Compound	Space group	System	Functional	Fault-induced potential step ΔV (electron potential energy), crossing towards the cation face [eV]
SiC	No. 186	stacking fault with Zhdanov notation (5,2) on (0001), 4H polytype, stacking in Zhdanov notation, counted towards the silicon face	PBEsol on r2SCAN geometries	-0.188